Relaxed structures from a DFT study of Sc on Al's site next to Sc on Al's site in AlN (P63mc)

They can include metastable forms and reference structures, such as a clean host or a free molecule. Learned potentials proposed many of the starting structures, and made any amorphous part.

A periodic cell (Al148N150Sc2, charge -1, net moment 1 μB), relaxed in DD-r2SCAN (23.6% exact exchange):
300
Lattice="15.468 0 0 -7.734 13.3956 0 0 0 14.8518" pbc="T T T"
Al -0.017 1.792 0.005
Al 12.393 1.791 0.004
Al -1.543 4.469 0.002
Al 1.545 4.468 0.001
Al 10.841 4.48 0.004
Al -3.098 7.128 0.005
Al 0 7.143 0.001
Al 3.091 7.144 0.005
Al 9.287 7.153 0.002
Al -4.645 9.819 0
Al 7.734 9.824 0
Al -6.194 12.502 0
Al -3.1 12.5 0.004
Al 6.197 12.505 0.002
N -0.006 1.79 1.898
N 3.086 1.784 1.893
N 9.28 1.787 1.894
N 12.376 1.789 1.898
N -1.546 4.467 1.894
N 1.545 4.466 1.894
N 4.635 4.474 1.897
N 7.735 4.472 1.897
N 10.83 4.467 1.898
N -3.094 7.138 1.898
N -0.002 7.144 1.894
N 3.09 7.144 1.897
N 6.186 7.146 1.893
N 9.283 7.145 1.895
N -4.645 9.816 1.897
N -1.553 9.82 1.893
N 1.551 9.816 1.897
N 4.64 9.823 1.893
N 7.732 9.823 1.894
N -6.197 12.504 1.897
N -3.115 12.491 1.923
N 3.1 12.502 1.897
N 6.188 12.506 1.895
N 6.176 1.805 2.07
N 0.01 12.484 2.07
Al 1.542 0.893 2.478
Al 4.629 0.88 2.517
Al 7.729 0.891 2.534
Al 10.824 0.891 2.477
Al 13.919 0.893 2.48
Al -0.001 3.574 2.477
Al 3.096 3.57 2.475
Al 6.184 3.595 2.511
Al 9.277 3.572 2.477
Al 12.375 3.573 2.477
Al -1.547 6.251 2.477
Al 1.545 6.252 2.476
Al 4.638 6.255 2.478
Al 7.735 6.254 2.476
Al 10.826 6.251 2.48
Al -3.097 8.928 2.478
Al -0.002 8.935 2.475
Al 3.094 8.928 2.478
Al 6.186 8.931 2.474
Al 9.278 8.929 2.477
Al -4.653 11.603 2.481
Al -1.565 11.607 2.517
Al 1.564 11.597 2.511
Al 4.643 11.61 2.476
Al 7.73 11.609 2.477
N 1.539 0.893 4.37
N 4.619 0.884 4.406
N 7.747 0.902 4.423
N 10.829 0.893 4.373
N 13.92 0.892 4.369
N -0.002 3.573 4.368
N 3.092 3.573 4.371
N 6.184 3.6 4.401
N 9.281 3.575 4.373
N 12.375 3.574 4.368
N -1.548 6.25 4.368
N 1.545 6.251 4.368
N 4.638 6.256 4.37
N 7.734 6.257 4.369
N 10.826 6.252 4.369
N -3.098 8.925 4.37
N -0.001 8.93 4.371
N 3.096 8.927 4.37
N 6.186 8.931 4.367
N 9.276 8.929 4.368
N -4.654 11.603 4.377
N -1.566 11.598 4.406
N 1.568 11.595 4.401
N 4.645 11.608 4.369
N 7.729 11.608 4.368
Al 6.182 1.793 4.939
Al 12.375 1.787 4.949
Al 1.545 4.466 4.949
Al 10.828 4.467 4.949
Al -0.001 7.144 4.949
Al 0.003 12.496 4.939
Al -0.004 1.787 4.951
Al 3.083 1.787 4.961
Al 9.287 1.79 4.969
Al -1.547 4.466 4.952
Al 4.634 4.473 4.961
Al 7.736 4.474 4.96
Al -3.095 7.142 4.951
Al 3.092 7.145 4.952
Al 6.186 7.146 4.951
Al 9.279 7.146 4.952
Al -4.646 9.819 4.951
Al -1.552 9.815 4.961
Al 1.55 9.816 4.961
Al 4.64 9.823 4.951
Al 7.731 9.823 4.951
Al -6.194 12.502 4.951
Al -3.108 12.495 4.97
Al 3.101 12.501 4.96
Al 6.187 12.502 4.952
N -0.004 1.788 6.84
N 3.083 1.79 6.849
N 6.183 1.79 6.842
N 12.378 1.789 6.837
N -1.547 4.466 6.841
N 1.542 4.467 6.839
N 4.634 4.47 6.849
N 7.735 4.471 6.848
N 10.831 4.468 6.837
N -3.095 7.141 6.84
N -0.001 7.141 6.839
N 3.091 7.144 6.842
N 6.186 7.146 6.842
N 9.28 7.145 6.842
N -4.645 9.819 6.839
N -1.549 9.814 6.849
N 1.547 9.817 6.849
N 4.641 9.823 6.842
N 7.732 9.823 6.843
N -6.195 12.502 6.839
N 0 12.498 6.842
N 3.099 12.502 6.848
N 6.186 12.503 6.842
N 9.286 1.79 6.857
N -3.102 12.499 6.857
Al 1.539 0.891 7.424
Al 4.637 0.897 7.419
Al 7.729 0.891 7.419
Al 10.834 0.893 7.422
Al 13.92 0.893 7.425
Al -0.002 3.573 7.425
Al 3.088 3.577 7.425
Al 6.185 3.573 7.423
Al 9.283 3.58 7.422
Al 12.374 3.573 7.424
Al -1.548 6.251 7.425
Al 1.545 6.251 7.426
Al 4.639 6.255 7.428
Al 7.733 6.255 7.428
Al 10.826 6.252 7.425
Al -3.1 8.926 7.424
Al 0 8.925 7.425
Al 3.095 8.929 7.428
Al 6.186 8.931 7.429
Al 9.278 8.93 7.428
Al -4.65 11.605 7.423
Al -1.546 11.606 7.419
Al 1.546 11.609 7.423
Al 4.642 11.608 7.428
Al 7.731 11.609 7.428
N 1.537 0.889 9.309
N 4.633 0.898 9.309
N 7.731 0.892 9.321
N 10.84 0.892 9.301
N 13.921 0.892 9.313
N -0.001 3.573 9.315
N 3.087 3.579 9.308
N 6.186 3.575 9.315
N 9.285 3.585 9.301
N 12.375 3.574 9.313
N -1.548 6.251 9.315
N 1.546 6.252 9.315
N 4.64 6.256 9.315
N 7.732 6.257 9.315
N 10.826 6.253 9.313
N -3.103 8.925 9.309
N 0.002 8.923 9.308
N 3.097 8.929 9.315
N 6.186 8.931 9.319
N 9.277 8.93 9.317
N -4.654 11.603 9.304
N -1.547 11.602 9.309
N 1.548 11.608 9.315
N 4.643 11.607 9.315
N 7.731 11.608 9.317
Al -0.003 1.786 9.9
Al 3.08 1.792 9.883
Al 6.178 1.789 9.904
Al 9.296 1.796 9.866
Al 12.376 1.788 9.9
Al -1.547 4.466 9.901
Al 1.544 4.467 9.903
Al 4.636 4.468 9.895
Al 7.737 4.468 9.894
Al 10.829 4.468 9.9
Al -3.096 7.143 9.9
Al 0 7.143 9.903
Al 3.093 7.145 9.902
Al 6.186 7.145 9.905
Al 9.28 7.145 9.903
Al -4.644 9.823 9.903
Al -1.55 9.811 9.883
Al 1.546 9.819 9.895
Al 4.64 9.824 9.905
Al 7.732 9.824 9.905
Al -6.19 12.501 9.903
Al -3.104 12.497 9.871
Al -0.003 12.495 9.904
Al 3.097 12.506 9.894
Al 6.187 12.503 9.903
N 9.323 1.811 11.73
N -3.116 12.49 11.739
N -0.007 1.79 11.787
N 3.062 1.8 11.758
N 6.169 1.791 11.802
N 12.383 1.792 11.787
N -1.545 4.467 11.791
N 1.542 4.469 11.792
N 4.628 4.474 11.776
N 7.746 4.472 11.777
N 10.836 4.472 11.787
N -3.095 7.137 11.787
N 0 7.14 11.792
N 3.091 7.144 11.789
N 6.187 7.145 11.794
N 9.283 7.147 11.791
N -4.643 9.821 11.792
N -1.552 9.79 11.758
N 1.547 9.81 11.776
N 4.64 9.824 11.794
N 7.732 9.824 11.794
N -6.191 12.503 11.792
N -0.006 12.486 11.802
N 3.104 12.511 11.777
N 6.189 12.505 11.791
Al 4.59 0.874 12.33
Al 7.778 0.919 12.303
Al -1.59 11.577 12.33
Al 1.536 0.895 12.376
Al 10.834 0.899 12.371
Al 13.921 0.895 12.378
Al -0.001 3.573 12.376
Al 3.091 3.572 12.372
Al 6.186 3.601 12.372
Al 9.288 3.576 12.371
Al 12.376 3.574 12.376
Al -1.548 6.252 12.376
Al 1.546 6.252 12.378
Al 4.637 6.253 12.38
Al 7.737 6.253 12.381
Al 10.828 6.252 12.378
Al -3.098 8.922 12.376
Al -0.002 8.93 12.372
Al 3.092 8.928 12.38
Al 6.186 8.931 12.381
Al 9.28 8.931 12.381
Al -4.643 11.609 12.391
Al 1.57 11.596 12.372
Al 4.642 11.613 12.381
Al 7.734 11.61 12.381
N 7.931 1.008 14.109
N 4.433 0.82 14.17
N 6.186 3.728 14.225
N -1.715 11.468 14.17
N 1.681 11.532 14.225
N 1.493 0.894 14.266
N 10.878 0.898 14.265
N 13.923 0.895 14.268
N -0.002 3.576 14.269
N 3.087 3.579 14.268
N 9.309 3.615 14.265
N 12.384 3.579 14.27
N -1.545 6.249 14.269
N 1.544 6.251 14.27
N 4.628 6.276 14.268
N 7.748 6.282 14.269
N 10.829 6.254 14.268
N -3.12 8.885 14.266
N 0.001 8.923 14.268
N 3.108 8.909 14.268
N 6.189 8.932 14.27
N 9.276 8.93 14.27
N -4.676 11.59 14.278
N 4.673 11.608 14.269
N 7.731 11.607 14.27
Sc 6.167 1.702 14.827
Al 3.034 1.782 14.843
Al 9.351 1.828 14.841
Al 4.636 4.495 14.849
Al 7.742 4.494 14.846
Al 6.187 7.147 14.849
Al -1.581 9.775 14.843
Al 1.57 9.807 14.849
Al 4.642 9.824 14.849
Sc -0.084 12.528 14.827
Al 3.121 12.497 14.846

A periodic cell (Al148N150Sc2), relaxed in r2SCAN:
300
Lattice="15.5355 0 0 -7.7677 13.4541 0 0 0 14.9367" pbc="T T T"
Al 0.002 1.796 0.002
Al 3.104 1.797 0.002
Al 6.205 1.804 0
Al 12.447 1.848 0.001
Al -1.547 4.496 0.004
Al 1.554 4.482 0.002
Al 4.657 4.484 0.001
Al 7.757 4.498 0.004
Al -3.109 7.175 0
Al -0.011 7.156 0.002
Al 3.11 7.164 -0.001
Al 6.219 7.161 0.004
Al 9.32 7.176 0
Al -4.663 9.866 0
Al 6.269 12.548 0.001
Al -6.202 12.559 0.004
Al -3.131 12.559 0.002
N 0.002 1.796 1.902
N 3.101 1.798 1.901
N 6.191 1.823 1.9
N 9.316 1.8 1.903
N 12.448 1.826 1.902
N -1.552 4.486 1.904
N 1.553 4.479 1.901
N 4.657 4.484 1.901
N 7.763 4.49 1.905
N 10.873 4.488 1.902
N -0.016 7.14 1.902
N 3.12 7.143 1.9
N -3.11 7.175 1.902
N 6.215 7.171 1.905
N 9.32 7.176 1.901
N 1.55 9.697 1.852
N -4.664 9.866 1.902
N -1.554 9.867 1.901
N 4.662 9.861 1.903
N 7.769 9.865 1.902
N -6.213 12.56 1.904
N -3.147 12.563 1.902
N -0.149 12.64 1.852
N 3.235 12.632 1.938
N 6.25 12.56 1.902
Al 1.552 0.898 2.492
Al 4.651 0.902 2.489
Al 7.736 0.933 2.491
Al 10.9 0.943 2.508
Al 13.986 0.901 2.491
Al -0.001 3.588 2.491
Al 3.105 3.588 2.491
Al 6.207 3.601 2.495
Al 9.318 3.596 2.494
Al 12.433 3.604 2.497
Al -1.564 6.268 2.497
Al 1.553 6.269 2.489
Al 4.667 6.267 2.495
Al 7.769 6.281 2.495
Al 10.872 6.281 2.491
Al -0.019 8.922 2.492
Al 3.121 8.925 2.491
Al -3.111 8.968 2.49
Al 6.219 8.964 2.494
Al 9.321 8.967 2.491
Sc 1.533 11.649 2.451
Al -4.675 11.658 2.497
Al -1.605 11.669 2.492
Al 4.712 11.66 2.508
Al 7.783 11.657 2.497
N 1.553 0.897 4.392
N 4.658 0.898 4.391
N 7.764 0.9 4.396
N 10.877 0.911 4.408
N 13.98 0.897 4.395
N -0.001 3.588 4.392
N 3.106 3.588 4.392
N 6.212 3.591 4.395
N 9.319 3.59 4.395
N 12.428 3.593 4.397
N -1.558 6.278 4.396
N 1.553 6.278 4.391
N 4.662 6.277 4.395
N 7.768 6.28 4.393
N 10.873 6.28 4.391
N -3.108 8.97 4.391
N -0.002 8.965 4.395
N 3.107 8.966 4.396
N 6.214 8.968 4.395
N 9.321 8.969 4.391
N -4.664 11.659 4.396
N -1.559 11.662 4.395
N 4.673 11.656 4.408
N 7.771 11.659 4.397
N 1.549 11.658 4.517
Al 0 1.795 4.98
Al 3.105 1.795 4.98
Al 6.209 1.798 4.983
Al 9.319 1.797 4.99
Al 12.431 1.801 4.991
Al -1.553 4.486 4.984
Al 1.553 4.484 4.98
Al 4.658 4.484 4.984
Al 7.766 4.487 4.982
Al 10.873 4.488 4.982
Al -3.11 7.176 4.981
Al -0.002 7.171 4.984
Al 3.107 7.171 4.983
Al 6.214 7.174 4.982
Al 9.321 7.176 4.982
Al -4.662 9.865 4.981
Al -1.555 9.866 4.982
Al 1.552 9.85 5.015
Al 4.661 9.864 4.99
Al 7.769 9.865 4.982
Al -6.214 12.559 4.984
Al -3.113 12.559 4.984
Al -0.016 12.566 5.015
Al 3.121 12.566 5.002
Al 6.221 12.558 4.991
N 0.001 1.795 6.879
N 3.105 1.795 6.879
N 6.21 1.797 6.882
N 9.32 1.794 6.892
N 12.429 1.797 6.891
N -1.553 4.485 6.882
N 1.553 4.484 6.879
N 4.658 4.484 6.882
N 7.766 4.486 6.88
N 10.873 4.487 6.88
N -3.109 7.176 6.88
N -0.002 7.173 6.882
N 3.107 7.172 6.882
N 6.213 7.175 6.88
N 9.32 7.176 6.88
N -4.662 9.866 6.88
N -1.555 9.867 6.883
N 1.552 9.854 6.909
N 4.659 9.867 6.892
N 7.768 9.866 6.88
N -6.215 12.559 6.882
N -3.111 12.558 6.882
N -0.012 12.564 6.909
N 3.118 12.564 6.903
N 6.216 12.557 6.891
Al 1.553 0.898 7.469
Al 4.658 0.899 7.47
Al 7.761 0.903 7.479
Al 10.876 0.899 7.486
Al 13.985 0.9 7.47
Al 0 3.588 7.469
Al 3.105 3.588 7.47
Al 6.212 3.59 7.47
Al 9.32 3.592 7.469
Al 12.427 3.593 7.47
Al -1.556 6.278 7.469
Al 1.552 6.277 7.47
Al 4.66 6.277 7.47
Al 7.767 6.279 7.469
Al 10.873 6.28 7.47
Al -3.11 8.969 7.47
Al -0.006 8.965 7.479
Al 3.108 8.963 7.479
Al 6.216 8.968 7.469
Al 9.321 8.969 7.47
Al -4.663 11.66 7.469
Al -1.562 11.659 7.479
Al 1.556 11.663 7.468
Al 4.662 11.662 7.486
Al 7.771 11.659 7.47
N 1.553 0.898 9.368
N 4.657 0.899 9.368
N 7.762 0.901 9.374
N 10.874 0.895 9.392
N 13.986 0.9 9.365
N 0 3.588 9.368
N 3.105 3.588 9.369
N 6.212 3.59 9.368
N 9.32 3.594 9.365
N 12.427 3.593 9.366
N -1.557 6.279 9.367
N 1.552 6.276 9.368
N 4.66 6.278 9.368
N 7.768 6.28 9.367
N 10.873 6.28 9.369
N -3.111 8.968 9.368
N -0.006 8.966 9.375
N 3.107 8.964 9.374
N 6.218 8.967 9.365
N 9.321 8.969 9.369
N -4.663 11.659 9.367
N -1.56 11.658 9.375
N 1.556 11.663 9.384
N 4.658 11.662 9.392
N 7.771 11.658 9.366
Al 0.002 1.796 9.959
Al 3.105 1.795 9.959
Al 6.208 1.797 9.959
Al 9.313 1.803 9.952
Al 12.437 1.801 9.951
Al -1.553 4.486 9.956
Al 1.552 4.484 9.959
Al 4.659 4.485 9.958
Al 7.765 4.487 9.956
Al 10.873 4.487 9.958
Al -3.109 7.176 9.958
Al -0.002 7.171 9.956
Al 3.106 7.17 9.959
Al 6.214 7.174 9.956
Al 9.32 7.176 9.958
Al -4.663 9.866 9.958
Al -1.56 9.864 9.959
Al 1.551 9.861 9.955
Al 4.664 9.856 9.952
Al 7.768 9.865 9.958
Al -6.213 12.558 9.956
Al -3.113 12.559 9.956
Al -0.007 12.559 9.955
Al 3.104 12.556 9.992
Al 6.224 12.562 9.951
N 9.306 1.811 11.841
N 12.445 1.808 11.842
N 4.667 9.846 11.841
N 6.234 12.566 11.842
N 0.003 1.796 11.859
N 3.105 1.796 11.858
N 6.205 1.798 11.856
N -1.55 4.488 11.853
N 1.553 4.483 11.858
N 4.657 4.484 11.856
N 7.762 4.489 11.854
N 10.873 4.487 11.858
N -3.109 7.175 11.857
N -0.002 7.166 11.851
N 3.106 7.167 11.856
N 6.214 7.17 11.854
N 9.32 7.176 11.858
N -4.663 9.867 11.857
N -1.56 9.863 11.854
N 1.548 9.852 11.855
N 7.768 9.866 11.858
N -6.211 12.56 11.853
N -3.117 12.562 11.852
N -0.016 12.561 11.855
N 3.104 12.556 11.938
Al 1.554 0.897 12.447
Al 4.656 0.898 12.447
Al 7.762 0.907 12.436
Al 13.985 0.9 12.444
Al 10.874 0.955 12.418
Al 0 3.589 12.447
Al 3.106 3.588 12.447
Al 6.211 3.591 12.446
Al 9.315 3.6 12.448
Al 12.433 3.599 12.446
Al -1.556 6.277 12.446
Al 1.551 6.275 12.447
Al 4.661 6.276 12.446
Al 7.766 6.279 12.447
Al 10.873 6.281 12.448
Al -3.112 8.967 12.449
Al -0.013 8.955 12.438
Al 3.112 8.961 12.436
Al 6.22 8.959 12.448
Al 9.321 8.969 12.448
Al 4.709 11.633 12.418
Al -4.664 11.66 12.446
Al -1.573 11.657 12.438
Al 7.779 11.66 12.446
Al 1.509 11.636 12.451
N 1.554 0.898 14.348
N 4.656 0.899 14.349
N 7.764 0.914 14.333
N 13.98 0.897 14.349
N 10.876 1.085 14.289
N 0 3.589 14.348
N 3.106 3.588 14.347
N 6.21 3.594 14.345
N 9.305 3.625 14.347
N 12.442 3.626 14.343
N -1.56 6.277 14.343
N 1.552 6.275 14.349
N 4.663 6.273 14.345
N 7.768 6.28 14.347
N 10.873 6.285 14.347
N -0.035 8.93 14.33
N 6.237 8.938 14.347
N -3.116 8.965 14.348
N 3.119 8.959 14.333
N 9.325 8.966 14.347
N 4.823 11.569 14.289
N -4.666 11.657 14.343
N -1.606 11.652 14.33
N 7.807 11.655 14.343
N 1.407 11.576 14.355
Sc 3.14 12.577 14.821
Al 9.303 1.842 14.934
Al 10.874 4.495 14.935
Al 1.523 9.788 14.912
Al 4.692 9.828 14.934
Al -1.563 9.862 14.93
Al 7.775 9.862 14.935
Al -0.084 12.571 14.912

A periodic cell (Al148N150Sc2, charge -1, net moment 1 μB), relaxed in r2SCAN:
300
Lattice="15.5355 0 0 -7.7677 13.4541 0 0 0 14.9367" pbc="T T T"
Al -0.017 1.799 0.006
Al 12.446 1.799 0.005
Al -1.55 4.488 0.003
Al 1.552 4.487 0.002
Al 10.887 4.499 0.005
Al -3.112 7.159 0.006
Al 0 7.174 0.002
Al 3.104 7.175 0.006
Al 9.328 7.185 0.003
Al -4.664 9.863 0.001
Al 7.768 9.867 0.001
Al -6.22 12.557 0.001
Al -3.11 12.556 0.007
Al 6.225 12.56 0.003
N -0.006 1.798 1.907
N 3.1 1.792 1.902
N 9.32 1.794 1.904
N 12.43 1.797 1.907
N -1.553 4.486 1.904
N 1.552 4.485 1.904
N 4.655 4.494 1.907
N 7.769 4.492 1.907
N 10.877 4.486 1.907
N -3.108 7.17 1.907
N -0.002 7.175 1.904
N 3.104 7.175 1.907
N 6.213 7.177 1.903
N 9.324 7.177 1.905
N -4.665 9.859 1.907
N -1.56 9.863 1.902
N 1.558 9.859 1.907
N 4.66 9.866 1.903
N 7.766 9.866 1.904
N -3.128 12.546 1.934
N -6.224 12.558 1.907
N 3.113 12.556 1.907
N 6.215 12.56 1.905
N 6.202 1.812 2.08
N 0.009 12.539 2.08
Al 1.548 0.897 2.492
Al 4.649 0.884 2.531
Al 7.762 0.895 2.547
Al 10.871 0.895 2.492
Al 13.98 0.897 2.494
Al -0.001 3.589 2.492
Al 3.109 3.586 2.49
Al 6.21 3.61 2.525
Al 9.317 3.587 2.492
Al 12.429 3.589 2.492
Al -1.553 6.279 2.492
Al 1.552 6.279 2.491
Al 4.658 6.282 2.493
Al 7.768 6.282 2.491
Al 10.873 6.278 2.495
Al -3.111 8.967 2.492
Al -0.002 8.974 2.49
Al 3.108 8.967 2.493
Al 6.213 8.97 2.489
Al 9.318 8.968 2.492
Al 1.57 11.647 2.525
Al -4.674 11.654 2.497
Al -1.571 11.658 2.531
Al 4.663 11.661 2.49
Al 7.764 11.66 2.492
N 1.546 0.897 4.394
N 4.64 0.888 4.43
N 7.781 0.906 4.445
N 10.876 0.897 4.397
N 13.981 0.896 4.393
N -0.002 3.589 4.392
N 3.105 3.589 4.394
N 6.211 3.615 4.425
N 9.321 3.591 4.397
N 12.429 3.589 4.392
N -1.554 6.278 4.392
N 1.552 6.279 4.392
N 4.658 6.284 4.394
N 7.768 6.284 4.393
N 10.873 6.279 4.393
N -3.111 8.964 4.394
N -0.001 8.969 4.394
N 3.109 8.966 4.394
N 6.213 8.97 4.391
N 9.316 8.968 4.392
N -1.573 11.648 4.43
N 1.575 11.645 4.425
N -4.675 11.653 4.402
N 4.665 11.659 4.393
N 7.763 11.658 4.392
Al -0.004 1.795 4.98
Al 3.097 1.795 4.99
Al 6.209 1.801 4.968
Al 9.327 1.798 4.997
Al 12.429 1.795 4.978
Al -1.554 4.485 4.981
Al 1.552 4.485 4.979
Al 4.655 4.493 4.99
Al 7.769 4.493 4.989
Al 10.875 4.486 4.978
Al -3.109 7.173 4.98
Al -0.001 7.175 4.979
Al 3.106 7.176 4.981
Al 6.213 7.177 4.98
Al 9.32 7.177 4.981
Al -4.666 9.862 4.98
Al -1.558 9.858 4.99
Al 1.557 9.859 4.99
Al 4.661 9.866 4.98
Al 7.765 9.866 4.981
Al -3.122 12.55 4.998
Al -6.221 12.556 4.98
Al 0.003 12.551 4.968
Al 3.114 12.556 4.989
Al 6.214 12.556 4.981
N -0.004 1.796 6.878
N 3.097 1.798 6.887
N 6.21 1.798 6.88
N 9.327 1.798 6.894
N 12.432 1.797 6.876
N -1.554 4.485 6.879
N 1.549 4.487 6.877
N 4.654 4.49 6.887
N 7.769 4.491 6.886
N 10.878 4.487 6.876
N -3.108 7.172 6.878
N -0.001 7.172 6.877
N 3.105 7.175 6.88
N 6.213 7.177 6.88
N 9.32 7.176 6.88
N -4.665 9.861 6.878
N -1.556 9.857 6.887
N 1.554 9.86 6.887
N 4.661 9.866 6.88
N 7.765 9.866 6.881
N -6.222 12.557 6.878
N -3.115 12.553 6.895
N 0 12.553 6.88
N 3.112 12.557 6.886
N 6.213 12.557 6.88
Al 1.546 0.895 7.468
Al 4.657 0.901 7.463
Al 7.763 0.895 7.463
Al 10.881 0.897 7.465
Al 13.981 0.897 7.468
Al -0.002 3.589 7.469
Al 3.101 3.592 7.468
Al 6.212 3.589 7.466
Al 9.324 3.595 7.465
Al 12.428 3.589 7.467
Al -1.555 6.278 7.469
Al 1.552 6.279 7.469
Al 4.659 6.282 7.471
Al 7.766 6.282 7.472
Al 10.874 6.279 7.468
Al -3.113 8.965 7.468
Al 0 8.964 7.468
Al 3.108 8.968 7.471
Al 6.213 8.97 7.472
Al 9.319 8.969 7.471
Al -4.67 11.656 7.466
Al -1.553 11.657 7.463
Al 1.552 11.66 7.466
Al 4.662 11.659 7.472
Al 7.765 11.66 7.471
N 1.544 0.893 9.361
N 4.654 0.901 9.361
N 7.765 0.896 9.373
N 10.886 0.896 9.354
N 13.981 0.896 9.366
N -0.002 3.589 9.367
N 3.101 3.595 9.36
N 6.213 3.591 9.367
N 9.325 3.6 9.354
N 12.429 3.589 9.365
N -1.554 6.278 9.367
N 1.552 6.279 9.367
N 4.66 6.284 9.367
N 7.766 6.284 9.368
N 10.873 6.28 9.366
N -3.116 8.964 9.361
N 0.002 8.962 9.36
N 3.11 8.968 9.367
N 6.213 8.97 9.371
N 9.318 8.969 9.37
N -4.674 11.653 9.357
N -1.554 11.653 9.361
N 1.555 11.659 9.367
N 4.664 11.658 9.368
N 7.765 11.659 9.37
Al 3.094 1.799 9.94
Al 9.335 1.803 9.925
Al -1.556 9.854 9.94
Al -3.117 12.552 9.929
Al -0.003 1.794 9.958
Al 6.205 1.797 9.96
Al 12.43 1.795 9.958
Al -1.554 4.485 9.959
Al 1.551 4.486 9.96
Al 4.656 4.488 9.952
Al 7.771 4.487 9.952
Al 10.876 4.487 9.958
Al -3.109 7.174 9.958
Al -0.001 7.174 9.96
Al 3.106 7.176 9.96
Al 6.213 7.176 9.962
Al 9.321 7.176 9.96
Al -4.664 9.866 9.961
Al 1.553 9.862 9.952
Al 4.66 9.867 9.962
Al 7.766 9.866 9.962
Al -0.002 12.549 9.96
Al -6.217 12.556 9.961
Al 3.11 12.56 9.952
Al 6.214 12.558 9.96
N 3.076 1.808 11.825
N 9.361 1.818 11.799
N 4.648 4.493 11.843
N 7.779 4.491 11.843
N -1.558 9.834 11.825
N 1.554 9.853 11.843
N -3.129 12.546 11.806
N 3.118 12.565 11.843
N -0.007 1.798 11.854
N 6.196 1.799 11.868
N 12.437 1.799 11.853
N -1.552 4.486 11.857
N 1.549 4.488 11.858
N 10.883 4.491 11.853
N -3.108 7.169 11.854
N 0 7.171 11.858
N 3.105 7.175 11.855
N 6.214 7.176 11.861
N 9.323 7.178 11.857
N -4.663 9.864 11.859
N 4.66 9.867 11.861
N 7.766 9.867 11.86
N -0.006 12.541 11.868
N -6.218 12.558 11.859
N 6.216 12.559 11.857
Al 1.543 0.899 12.448
Al 4.612 0.879 12.402
Al 7.809 0.922 12.376
Al 10.881 0.903 12.443
Al 13.981 0.899 12.449
Al -0.001 3.589 12.448
Al 3.105 3.588 12.443
Al 6.213 3.616 12.444
Al 9.328 3.591 12.443
Al 12.43 3.59 12.448
Al -1.554 6.279 12.448
Al 1.553 6.279 12.449
Al 10.875 6.279 12.449
Al -3.111 8.961 12.448
Al -0.002 8.969 12.443
Al -1.595 11.629 12.402
Al 1.577 11.647 12.444
Al 4.657 6.28 12.451
Al 7.77 6.28 12.453
Al 3.106 8.967 12.451
Al 6.213 8.97 12.453
Al 9.321 8.97 12.453
Al -4.662 11.66 12.463
Al 4.662 11.663 12.453
Al 7.768 11.661 12.453
N 7.958 1.008 14.191
N 4.456 0.825 14.25
N 1.501 0.898 14.347
N 10.923 0.901 14.345
N 13.984 0.899 14.349
N -0.002 3.592 14.35
N 3.1 3.595 14.348
N 9.348 3.629 14.345
N 6.213 3.745 14.305
N -1.552 6.276 14.35
N 4.648 6.303 14.349
N 7.782 6.309 14.35
N 10.876 6.281 14.349
N -3.133 8.925 14.347
N 3.121 8.948 14.349
N 0.002 8.961 14.348
N -1.719 11.52 14.25
N 1.688 11.582 14.305
N 4.694 11.659 14.35
N 12.437 3.594 14.351
N 1.551 6.278 14.351
N 6.216 8.971 14.35
N 9.317 8.97 14.35
N -4.693 11.642 14.36
N 7.765 11.658 14.35
Sc 6.191 1.713 14.915
Al 3.049 1.79 14.928
Al 9.388 1.833 14.926
Al 4.657 4.514 14.935
Al 7.775 4.513 14.931
Al 6.214 7.178 14.935
Al -1.587 9.819 14.928
Al 1.576 9.85 14.935
Al 4.662 9.867 14.935
Sc -0.082 12.579 14.915
Al 3.135 12.551 14.931
